Relaxed structures from a DFT study of Sn on Zn's site next to interstitial H in ZnO (P63mc)

They can include metastable forms and reference structures, such as a clean host or a free molecule. Learned potentials proposed many of the starting structures, and made any amorphous part.

A periodic cell (HO70SnZn69, charge +1), relaxed in HSE06:
141
Lattice="0 11.2078 -5.2115 8.0885 -8.4059 -5.2115 -8.0885 -8.4059 -5.2115" pbc="T T T"
O -0.036 -9.468 -13.68
O 0.007 -3.658 -13.635
Sn 1.617 -4.843 -13.063
Zn -0.131 -7.607 -13.002
Zn -1.634 -4.675 -13.027
Zn -3.224 -1.877 -13.048
Zn -0.006 -1.776 -12.999
Zn 3.241 -1.777 -12.999
O 0.003 -13.071 -11.055
O -1.616 -10.275 -11.056
O 1.618 -10.276 -11.055
O -3.224 -7.462 -11.059
O 0.011 -7.471 -11.063
O 3.225 -7.472 -11.063
O -1.592 -4.674 -11.058
O -3.194 -1.899 -11.071
O -4.807 0.888 -11.118
O -1.611 0.943 -11.052
O 4.847 0.943 -11.052
O 1.617 -4.582 -10.988
O 0.004 -1.838 -11.034
O 3.231 -1.838 -11.035
O 1.618 0.946 -11.049
Zn -6.471 1.812 -10.655
Zn -0.014 -14.926 -10.455
Zn -4.805 -0.983 -10.469
Zn -1.619 -12.139 -10.425
Zn 1.618 -12.14 -10.42
Zn 0 -9.352 -10.421
Zn -1.614 -6.537 -10.415
Zn 1.618 -6.535 -10.41
Zn -3.228 -3.759 -10.43
Zn -0.046 -3.677 -10.371
Zn 3.282 -3.678 -10.371
Zn -1.621 -0.915 -10.415
Zn 1.618 -0.908 -10.396
Zn 4.856 -0.916 -10.415
Zn -3.239 1.859 -10.447
Zn 0.003 1.876 -10.421
Zn 3.232 1.876 -10.421
Zn 6.474 1.859 -10.447
H -6.469 0.05 -9.064
O -6.471 0.98 -8.796
O -1.624 -12.12 -8.45
O -3.223 -9.331 -8.463
O 0.002 -9.33 -8.45
O 3.233 -9.33 -8.45
O 1.618 -6.527 -8.455
O -6.471 -3.795 -8.458
O -3.216 -3.786 -8.456
O 6.452 -3.785 -8.456
O -4.817 -1.062 -8.468
O -3.246 1.866 -8.458
O 6.481 1.866 -8.458
O 1.618 -12.11 -8.445
O -4.849 -6.557 -8.441
O -1.608 -6.549 -8.446
O 4.844 -6.549 -8.446
O -0.006 -3.724 -8.415
O 3.241 -3.724 -8.415
O -1.616 -0.932 -8.438
O 1.617 -0.924 -8.425
O 4.851 -0.932 -8.438
O 0.002 1.871 -8.445
O 3.233 1.871 -8.445
O -4.861 4.747 -8.424
O -1.627 4.658 -8.45
O 1.618 4.666 -8.443
O 4.862 4.657 -8.45
Zn -4.825 -10.299 -7.882
Zn -1.617 -10.256 -7.818
Zn 4.852 -10.256 -7.818
Zn 1.617 -10.245 -7.811
Zn -3.227 -7.477 -7.821
Zn 0.008 -7.47 -7.813
Zn 3.228 -7.47 -7.813
Zn -4.843 -4.689 -7.827
Zn -1.606 -4.694 -7.803
Zn 1.618 -4.661 -7.816
Zn 4.841 -4.693 -7.803
Zn -6.471 -1.958 -7.808
Zn -3.192 -1.935 -7.818
Zn 0.004 -1.853 -7.795
Zn 3.231 -1.853 -7.795
Zn 6.427 -1.935 -7.818
Zn -4.722 0.798 -7.79
Zn -1.604 0.938 -7.824
Zn 1.618 0.945 -7.806
Zn 4.839 0.938 -7.823
Zn -3.219 3.732 -7.815
Zn 0.002 3.738 -7.82
Zn 3.233 3.738 -7.82
Zn -1.629 6.529 -7.836
Zn 1.618 6.534 -7.823
O -1.659 6.508 -5.859
O -0.046 9.294 -5.907
O -6.47 -7.488 -5.818
O -3.242 -7.474 -5.834
O 0.003 -7.468 -5.84
O 3.233 -7.468 -5.84
O 6.478 -7.474 -5.834
O -4.856 -4.665 -5.843
O -1.624 -4.678 -5.832
O 1.618 -4.673 -5.844
O 4.86 -4.677 -5.831
O -3.238 -1.87 -5.844
O -0.002 -1.865 -5.82
O 3.237 -1.865 -5.82
O -1.629 0.944 -5.848
O 1.618 0.934 -5.827
O -3.261 3.732 -5.847
O -0.005 3.731 -5.843
O 3.24 3.731 -5.843
O 1.618 6.537 -5.837
Zn -0.048 7.423 -5.257
Zn -4.839 -6.52 -5.243
Zn -1.614 -6.545 -5.216
Zn 1.618 -6.534 -5.208
Zn 4.849 -6.544 -5.216
Zn -3.234 -3.733 -5.213
Zn 0 -3.744 -5.225
Zn 3.236 -3.744 -5.225
Zn -4.854 -0.947 -5.209
Zn -1.627 -0.925 -5.226
Zn 1.618 -0.932 -5.203
Zn 4.862 -0.925 -5.225
Zn -3.239 1.869 -5.204
Zn -0.004 1.865 -5.212
Zn 3.239 1.865 -5.212
Zn -1.625 4.648 -5.219
Zn 1.617 4.66 -5.224
O -1.631 -0.925 -3.251
O -0.005 -3.764 -3.249
O 3.24 -3.764 -3.249
O -3.229 -3.715 -3.238
O 1.618 -0.946 -3.215
O -0.004 1.849 -3.23
Zn -0.028 -1.893 -2.671
Zn -1.626 0.928 -2.609
Zn 1.617 0.931 -2.626
Zn -0.011 3.716 -2.616

A periodic cell (HO70SnZn69, charge +3), relaxed in HSE06:
141
Lattice="0 11.2078 -5.2115 8.0885 -8.4059 -5.2115 -8.0885 -8.4059 -5.2115" pbc="T T T"
O -0.003 -9.397 -13.671
O -0.018 -3.725 -13.68
Zn -0.069 -7.514 -13.627
Zn 1.625 -4.538 -13.085
Zn -1.624 -4.64 -13.032
Zn -3.234 -1.879 -13.016
Zn -0.005 -1.863 -13.027
Zn 3.254 -1.876 -13.023
Zn 1.512 -6.606 -11.268
O 0.002 -13.062 -11.065
O -1.633 -10.272 -11.057
O 1.631 -10.275 -11.063
O 3.218 -7.483 -11.078
O -1.604 -4.66 -11.051
O 1.603 -4.688 -11.068
O 0.004 -1.872 -11.053
O 3.223 -1.882 -11.052
O 4.828 0.92 -11.065
O -3.239 -7.482 -11.04
O -3.214 -1.86 -11.048
O -4.843 0.942 -11.002
O -1.603 0.935 -11.048
O 1.627 0.923 -11.042
Zn -0.001 -9.464 -10.479
Zn -1.72 -6.476 -10.467
Zn 0.015 1.85 -10.451
Zn 6.384 1.919 -10.481
Zn -0.011 -14.921 -10.448
Zn -1.625 -12.162 -10.444
Zn 1.632 -12.166 -10.443
Zn -3.246 -3.72 -10.433
Zn 0.009 -3.725 -10.414
Zn 3.237 -3.747 -10.435
Zn -4.843 -0.958 -10.444
Zn 1.617 -0.954 -10.403
Zn 4.843 -0.952 -10.432
Zn -1.604 -0.942 -10.403
Zn 3.231 1.836 -10.371
Zn -6.42 1.902 -10.437
Zn -3.205 1.871 -10.415
O 0.046 -7.449 -10.289
H 1.995 -6.267 -9.152
O -1.62 -12.163 -8.467
O 1.626 -12.175 -8.465
O -4.871 -6.533 -8.453
O 4.867 -6.531 -8.47
O -6.47 -3.743 -8.456
O -3.241 -3.724 -8.454
O 3.246 -3.712 -8.452
O -4.847 -0.959 -8.464
O 4.861 -0.923 -8.453
O 0.012 1.888 -8.495
O 6.422 1.896 -8.453
O -4.818 4.671 -8.462
O -1.584 4.657 -8.503
O 1.607 4.662 -8.481
O 0.013 -9.432 -8.398
O -3.224 -9.337 -8.433
O 3.23 -9.347 -8.447
O -1.681 -6.483 -8.388
O 0.001 -3.729 -8.432
O 6.462 -3.749 -8.45
O -1.617 -0.924 -8.434
O 1.614 -0.938 -8.433
O -3.197 1.879 -8.449
O 3.221 1.861 -8.416
O 4.842 4.67 -8.428
O 1.759 -6.443 -8.233
O -6.492 1.854 -8.219
Sn -0.004 -7.482 -8.14
Zn -4.73 0.871 -7.878
Zn -1.696 -10.363 -7.781
Zn 1.706 -10.374 -7.774
Zn -4.859 -10.274 -7.787
Zn 4.874 -10.31 -7.83
Zn -3.343 -7.499 -7.786
Zn -4.858 -4.663 -7.834
Zn 4.853 -4.667 -7.815
Zn -1.641 -4.546 -7.758
Zn -6.449 -1.893 -7.838
Zn -3.225 -1.863 -7.806
Zn 6.442 -1.896 -7.834
Zn -0.009 -1.827 -7.786
Zn 3.249 -1.828 -7.808
Zn -1.579 0.943 -7.811
Zn 1.599 0.93 -7.807
Zn 4.823 0.924 -7.811
Zn -3.2 3.745 -7.828
Zn 0.009 3.733 -7.807
Zn 3.222 3.734 -7.817
Zn -1.622 6.51 -7.83
Zn 1.63 6.523 -7.83
Zn 3.483 -7.594 -7.689
Zn 1.638 -4.375 -7.652
O 0.04 -7.46 -6.109
O 6.457 -7.443 -5.858
O -4.835 -4.666 -5.858
O -3.246 3.728 -5.856
O -1.642 6.508 -5.853
O 1.638 6.512 -5.852
O -6.46 -7.465 -5.801
O -3.213 -7.475 -5.839
O 3.249 -7.494 -5.786
O -1.593 -4.655 -5.812
O 4.833 -4.666 -5.842
O 1.607 -4.64 -5.752
O -3.225 -1.86 -5.826
O 0.001 -1.867 -5.814
O 3.223 -1.862 -5.827
O -1.621 0.931 -5.836
O 1.603 0.92 -5.833
O -0.003 3.73 -5.845
O 3.246 3.728 -5.842
O 0.004 9.345 -5.663
Zn -0.002 7.367 -5.281
Zn -4.826 -6.515 -5.222
Zn -1.611 -6.524 -5.248
Zn 1.648 -6.522 -5.219
Zn 4.862 -6.509 -5.175
Zn -3.238 -3.727 -5.208
Zn 3.26 -3.709 -5.158
Zn -4.843 -0.938 -5.219
Zn -1.61 -0.926 -5.183
Zn 1.608 -0.932 -5.169
Zn 4.835 -0.944 -5.204
Zn -3.241 1.869 -5.242
Zn -0.004 1.868 -5.209
Zn 3.203 1.867 -5.224
Zn -1.627 4.643 -5.212
Zn 1.622 4.645 -5.217
Zn -0.016 -3.696 -5.116
O -3.23 -3.751 -3.238
O 3.247 -3.724 -3.196
O -1.604 -0.935 -3.189
O 1.61 -0.935 -3.173
O 0.015 1.878 -3.233
O -0.001 -3.713 -3.149
Zn 1.607 0.946 -2.591
Zn -1.585 0.954 -2.628
Zn 0.001 3.745 -2.62
Zn 0.002 -1.856 -2.517

A periodic cell (HO70SnZn69, charge +2, net moment 1 μB), relaxed in HSE06:
141
Lattice="0 11.2078 -5.2115 8.0885 -8.4059 -5.2115 -8.0885 -8.4059 -5.2115" pbc="T T T"
O -0.004 -9.398 -13.673
O -0.019 -3.723 -13.681
Zn -0.07 -7.516 -13.575
Zn 1.625 -4.536 -13.086
Zn -1.623 -4.64 -13.031
Zn -3.236 -1.88 -13.015
Zn -0.006 -1.86 -13.025
Zn 3.254 -1.875 -13.022
Zn 1.51 -6.607 -11.27
O 0 -13.062 -11.066
O -1.639 -10.278 -11.064
O 1.631 -10.28 -11.067
O 3.222 -7.481 -11.083
O -1.608 -4.656 -11.054
O 1.607 -4.684 -11.073
O 0.003 -1.875 -11.051
O 3.224 -1.881 -11.051
O 4.83 0.922 -11.063
O -3.247 -7.482 -11.046
O -3.218 -1.863 -11.047
O -4.847 0.942 -11.003
O -1.606 0.93 -11.047
O 1.625 0.921 -11.041
Zn -0.004 -9.461 -10.483
Zn -1.718 -6.48 -10.47
Zn 0.012 1.856 -10.451
Zn 6.393 1.914 -10.478
Zn -0.011 -14.922 -10.447
Zn -1.626 -12.161 -10.44
Zn 1.629 -12.164 -10.439
Zn -3.246 -3.722 -10.428
Zn 0.009 -3.731 -10.412
Zn 3.237 -3.747 -10.433
Zn -4.845 -0.956 -10.445
Zn 1.615 -0.954 -10.404
Zn 4.843 -0.95 -10.434
Zn -1.606 -0.943 -10.403
Zn 3.228 1.838 -10.377
Zn -6.424 1.9 -10.42
Zn -3.206 1.872 -10.419
O 0.04 -7.453 -10.32
H 2.024 -6.25 -9.173
O -1.624 -12.168 -8.465
O 1.627 -12.178 -8.462
O -4.875 -6.536 -8.451
O 4.874 -6.532 -8.468
O 6.463 -3.751 -8.453
O -6.47 -3.745 -8.458
O -3.243 -3.722 -8.451
O 3.25 -3.707 -8.451
O -4.847 -0.96 -8.466
O 4.861 -0.923 -8.456
O -3.196 1.879 -8.451
O 0.012 1.885 -8.49
O 6.423 1.895 -8.454
O -4.817 4.673 -8.463
O -1.587 4.658 -8.497
O 1.61 4.662 -8.474
O 0.007 -9.45 -8.411
O -3.233 -9.342 -8.433
O 3.234 -9.349 -8.446
O -1.696 -6.48 -8.4
O 0.001 -3.724 -8.431
O -1.618 -0.924 -8.432
O 1.614 -0.937 -8.432
O 3.221 1.861 -8.419
O 4.842 4.668 -8.43
O 1.791 -6.422 -8.25
O -6.487 1.858 -8.241
Sn 0.001 -7.48 -8.137
Zn -4.731 0.872 -7.88
Zn -1.692 -10.358 -7.785
Zn 1.696 -10.367 -7.778
Zn -4.863 -10.275 -7.786
Zn 4.873 -10.307 -7.83
Zn -3.334 -7.498 -7.789
Zn -4.856 -4.666 -7.832
Zn 4.852 -4.669 -7.816
Zn -1.64 -4.559 -7.762
Zn -6.449 -1.895 -7.838
Zn -3.226 -1.864 -7.803
Zn 6.441 -1.899 -7.836
Zn -0.01 -1.83 -7.787
Zn 3.249 -1.829 -7.807
Zn -1.58 0.942 -7.812
Zn 1.6 0.93 -7.808
Zn 4.823 0.924 -7.813
Zn -3.203 3.744 -7.829
Zn 0.008 3.732 -7.811
Zn 3.224 3.732 -7.816
Zn -1.622 6.511 -7.83
Zn 1.627 6.523 -7.83
Zn 3.469 -7.586 -7.696
Zn 1.638 -4.391 -7.659
O 0.037 -7.46 -6.082
O 6.458 -7.445 -5.856
O -4.839 -4.666 -5.857
O -3.245 3.729 -5.856
O -1.64 6.511 -5.853
O 1.635 6.514 -5.852
O -6.463 -7.466 -5.802
O -3.217 -7.474 -5.838
O 3.249 -7.491 -5.786
O -1.598 -4.654 -5.811
O 4.833 -4.667 -5.843
O 1.609 -4.639 -5.752
O -3.229 -1.858 -5.825
O -0.001 -1.865 -5.814
O 3.223 -1.861 -5.827
O -1.621 0.932 -5.836
O 1.603 0.921 -5.833
O -0.003 3.73 -5.847
O 3.244 3.728 -5.842
O 0.003 9.345 -5.679
Zn -0.003 7.379 -5.278
Zn -4.828 -6.517 -5.224
Zn -1.607 -6.527 -5.247
Zn 1.642 -6.524 -5.216
Zn 4.861 -6.511 -5.178
Zn -3.241 -3.727 -5.208
Zn 3.26 -3.709 -5.161
Zn -4.85 -0.934 -5.217
Zn -1.613 -0.927 -5.184
Zn 1.609 -0.932 -5.171
Zn 4.838 -0.942 -5.202
Zn -3.241 1.869 -5.239
Zn -0.004 1.868 -5.209
Zn 3.204 1.866 -5.22
Zn -1.626 4.645 -5.215
Zn 1.621 4.646 -5.219
Zn -0.017 -3.699 -5.123
O -3.23 -3.75 -3.237
O -0.001 -3.715 -3.154
O 3.244 -3.726 -3.196
O -1.604 -0.936 -3.191
O 1.608 -0.937 -3.179
O 0.015 1.876 -3.233
Zn 1.607 0.941 -2.589
Zn -1.584 0.951 -2.626
Zn 0.002 3.744 -2.62
Zn 0.002 -1.858 -2.52

A periodic cell (HO70SnZn69, charge +3), relaxed in HSE06:
141
Lattice="0 11.2078 -5.2115 8.0885 -8.4059 -5.2115 -8.0885 -8.4059 -5.2115" pbc="T T T"
O -0.001 -9.387 -13.69
O -0.004 -3.762 -13.675
Sn 1.63 -4.605 -13.059
Zn -0.174 -7.633 -12.974
Zn -1.726 -4.727 -13.012
Zn -3.241 -1.891 -13.024
Zn -0.035 -1.765 -13.006
Zn 3.268 -1.76 -13.009
O -0.012 -13.061 -11.058
O -1.615 -10.273 -11.07
O 1.615 -10.278 -11.06
O -3.22 -7.476 -11.061
O 0.008 -7.481 -11.059
O -1.597 -4.688 -11.065
O 1.618 -4.698 -11.108
O 0.01 -1.899 -11.059
O 3.214 -1.902 -11.063
O 3.253 -7.497 -10.986
O -3.229 -1.877 -11.049
O -4.881 0.935 -11.035
O -1.621 0.912 -11.042
O 1.606 0.892 -11.045
O 4.826 0.905 -11.043
Zn -0.062 -14.918 -10.559
Zn -1.64 -12.131 -10.433
Zn 1.614 -12.142 -10.444
Zn -0.003 -9.374 -10.409
Zn -1.621 -6.552 -10.404
Zn 1.62 -6.644 -10.361
Zn -3.243 -3.748 -10.439
Zn -0.076 -3.708 -10.352
Zn -4.861 -0.961 -10.443
Zn 4.844 -0.951 -10.411
Zn -1.618 -0.947 -10.409
Zn 1.614 -0.947 -10.379
Zn -3.231 1.846 -10.435
Zn 0.005 1.844 -10.411
Zn 3.21 1.843 -10.41
Zn 6.435 1.843 -10.444
Zn 3.31 -3.706 -10.347
H -6.13 1.662 -9.208
O 1.615 -12.183 -8.457
O -1.637 -12.147 -8.453
O -3.213 -9.343 -8.454
O -6.471 -3.754 -8.456
O -3.209 -3.768 -8.469
O 6.444 -3.759 -8.459
O -4.844 -0.976 -8.459
O 6.481 1.849 -8.459
O -1.609 4.648 -8.458
O -4.833 4.652 -8.471
O 4.846 4.657 -8.453
O 0.005 -9.361 -8.445
O 3.215 -9.366 -8.427
O -1.593 -6.557 -8.446
O -4.819 -6.532 -8.438
O 1.616 -6.548 -8.436
O 4.832 -6.545 -8.416
O 0.013 -3.745 -8.424
O 3.224 -3.741 -8.421
O -1.602 -0.957 -8.434
O 1.618 -0.95 -8.412
O 4.839 -0.956 -8.437
O -3.234 1.843 -8.447
O 3.226 1.85 -8.431
O 0.021 1.852 -8.434
O 1.619 4.655 -8.446
O -6.41 1.831 -8.296
Zn -4.763 -10.335 -7.881
Zn -1.608 -10.276 -7.806
Zn 1.606 -10.291 -7.8
Zn 4.834 -10.279 -7.803
Zn -3.204 -7.484 -7.832
Zn 0.006 -7.5 -7.798
Zn 3.228 -7.5 -7.795
Zn -1.609 -4.7 -7.812
Zn 1.62 -4.692 -7.789
Zn 4.845 -4.685 -7.792
Zn -4.84 -4.648 -7.842
Zn -6.47 -1.9 -7.822
Zn -3.206 -1.926 -7.838
Zn 0.013 -1.877 -7.766
Zn 3.225 -1.873 -7.763
Zn 6.448 -1.909 -7.833
Zn -1.567 0.91 -7.825
Zn 1.623 0.915 -7.774
Zn 4.822 0.908 -7.824
Zn -3.121 3.676 -7.792
Zn 0.022 3.72 -7.821
Zn 3.217 3.719 -7.823
Zn -1.621 6.505 -7.819
Zn 1.615 6.511 -7.822
Zn -4.585 0.731 -7.657
Zn -6.544 -9.346 -6.072
O -4.85 -4.658 -5.851
O -3.245 -1.877 -5.864
O -1.63 0.936 -5.85
O -0.073 9.293 -5.909
O -3.221 -7.5 -5.844
O 0.005 -7.503 -5.833
O 3.226 -7.503 -5.829
O 6.45 -7.497 -5.837
O -6.479 -7.447 -5.791
O -1.623 -4.694 -5.846
O 1.621 -4.696 -5.831
O 4.85 -4.682 -5.827
O 0.006 -1.876 -5.781
O 3.222 -1.873 -5.78
O 1.619 0.912 -5.776
O -3.26 3.713 -5.847
O -0.007 3.725 -5.844
O 3.24 3.725 -5.845
O -1.646 6.513 -5.847
O 1.615 6.526 -5.846
Zn -4.8 -6.518 -5.358
Zn -1.594 -6.556 -5.225
Zn 1.615 -6.563 -5.206
Zn 4.823 -6.55 -5.222
Zn 0 -3.775 -5.234
Zn 3.228 -3.762 -5.211
Zn -3.216 -3.736 -5.229
Zn -4.854 -0.995 -5.171
Zn -1.641 -0.933 -5.245
Zn 4.864 -0.935 -5.228
Zn -3.211 1.864 -5.156
Zn -0.014 1.867 -5.222
Zn 3.255 1.866 -5.225
Zn -1.614 4.654 -5.217
Zn 1.617 4.654 -5.227
Zn -0.013 7.431 -5.25
Zn 1.614 -0.947 -5.15
O -0.008 -3.793 -3.257
O -1.67 -0.927 -3.265
O 3.234 -3.768 -3.231
O -3.218 -3.741 -3.25
O -0.035 1.877 -3.225
O 1.603 -0.934 -3.063
Zn -0.132 -1.952 -2.728
Zn 1.617 1.044 -2.712
Zn -1.646 0.921 -2.612
Zn -0.016 3.761 -2.627

A periodic cell (HO70SnZn69, charge +2, net moment 1 μB), relaxed in HSE06:
141
Lattice="0 11.2078 -5.2115 8.0885 -8.4059 -5.2115 -8.0885 -8.4059 -5.2115" pbc="T T T"
O -0.006 -9.406 -13.686
O -0.003 -3.705 -13.659
Sn 1.618 -4.73 -13.08
Zn -0.212 -7.609 -12.96
Zn -1.694 -4.69 -13.021
Zn -3.236 -1.873 -13.045
Zn -0.018 -1.766 -13.008
Zn 3.254 -1.766 -13.008
O -0.001 -13.064 -11.061
O -1.612 -10.271 -11.072
O 1.618 -10.271 -11.059
O -3.229 -7.468 -11.06
O -1.596 -4.682 -11.065
O 1.618 -4.647 -11.064
O -3.203 -1.895 -11.067
O 0.011 -1.872 -11.054
O 3.225 -1.872 -11.055
O -4.815 0.895 -11.1
O -1.604 0.924 -11.057
O 1.618 0.921 -11.057
O 4.84 0.925 -11.058
O -0.002 -7.47 -11.046
O 3.239 -7.47 -11.045
Zn -6.47 1.812 -10.698
Zn -0.039 -14.92 -10.518
Zn -4.823 -0.98 -10.473
Zn -3.222 1.85 -10.453
Zn 6.459 1.85 -10.453
Zn -1.629 -12.133 -10.44
Zn 1.618 -12.137 -10.437
Zn -0.002 -9.364 -10.414
Zn 1.618 -6.596 -10.385
Zn -1.633 -6.54 -10.399
Zn -3.238 -3.755 -10.435
Zn -0.062 -3.695 -10.372
Zn 3.299 -3.695 -10.372
Zn -1.615 -0.931 -10.42
Zn 1.618 -0.924 -10.398
Zn 4.852 -0.931 -10.42
Zn 0.01 1.863 -10.425
Zn 3.226 1.863 -10.425
H -6.47 0.323 -8.899
O -6.47 1.268 -8.657
O -1.626 -12.135 -8.461
O 1.618 -12.143 -8.456
O -3.22 -9.339 -8.465
O -6.47 -3.773 -8.461
O -3.219 -3.77 -8.462
O 6.455 -3.769 -8.462
O -4.846 -1 -8.475
O -3.219 1.871 -8.463
O 6.455 1.871 -8.463
O -1.61 4.666 -8.457
O 4.846 4.666 -8.457
O 0.004 -9.343 -8.45
O 3.232 -9.343 -8.45
O -4.848 -6.554 -8.428
O -1.607 -6.547 -8.439
O 1.618 -6.536 -8.449
O 4.843 -6.546 -8.439
O 0.005 -3.737 -8.433
O 3.232 -3.737 -8.433
O -1.614 -0.941 -8.445
O 1.618 -0.937 -8.432
O 4.851 -0.941 -8.446
O 0.012 1.866 -8.449
O 3.224 1.866 -8.449
O -4.849 4.701 -8.447
O 1.618 4.666 -8.446
Zn -4.822 -10.298 -7.878
Zn -1.617 -10.265 -7.822
Zn 1.618 -10.261 -7.814
Zn 4.853 -10.265 -7.822
Zn -3.221 -7.485 -7.828
Zn 0.005 -7.482 -7.808
Zn 3.232 -7.482 -7.809
Zn -4.844 -4.677 -7.839
Zn -1.609 -4.687 -7.806
Zn 1.618 -4.675 -7.801
Zn 4.845 -4.687 -7.806
Zn -6.47 -1.936 -7.814
Zn -3.209 -1.919 -7.835
Zn 0.007 -1.865 -7.796
Zn 3.23 -1.865 -7.796
Zn 6.445 -1.919 -7.835
Zn -1.575 0.924 -7.822
Zn 1.618 0.931 -7.801
Zn 4.811 0.924 -7.822
Zn -3.158 3.716 -7.81
Zn 0.014 3.73 -7.822
Zn 3.222 3.73 -7.822
Zn -1.616 6.533 -7.834
Zn 1.618 6.53 -7.83
Zn -4.641 0.797 -7.748
O -3.24 -1.865 -5.861
O -3.256 3.724 -5.853
O -1.649 6.511 -5.856
O -0.037 9.301 -5.888
O -6.47 -7.478 -5.78
O -3.226 -7.484 -5.838
O 0.007 -7.481 -5.841
O 3.229 -7.481 -5.841
O 6.463 -7.484 -5.838
O -4.851 -4.659 -5.849
O -1.619 -4.677 -5.838
O 1.618 -4.68 -5.839
O 4.855 -4.677 -5.838
O 0.002 -1.871 -5.824
O 3.235 -1.871 -5.824
O -1.623 0.938 -5.848
O 1.618 0.926 -5.822
O -0.004 3.722 -5.843
O 3.241 3.722 -5.843
O 1.618 6.529 -5.846
Zn -4.813 -6.515 -5.306
Zn -0.029 7.426 -5.262
Zn -1.599 -6.543 -5.224
Zn 1.618 -6.544 -5.208
Zn 4.835 -6.543 -5.225
Zn -3.223 -3.727 -5.228
Zn 0.003 -3.747 -5.221
Zn 3.233 -3.746 -5.221
Zn -4.85 -0.958 -5.202
Zn -1.623 -0.933 -5.23
Zn 1.618 -0.939 -5.195
Zn 4.859 -0.933 -5.23
Zn -3.219 1.866 -5.187
Zn 0.001 1.859 -5.207
Zn 3.236 1.859 -5.207
Zn -1.615 4.651 -5.223
Zn 1.618 4.655 -5.231
O -1.632 -0.933 -3.253
O -0.001 -3.757 -3.246
O 3.238 -3.757 -3.246
O -3.226 -3.729 -3.25
O 1.618 -0.941 -3.197
O -0.004 1.852 -3.217
Zn -0.03 -1.892 -2.666
Zn -1.631 0.921 -2.617
Zn 1.618 0.937 -2.627
Zn -0.008 3.729 -2.628
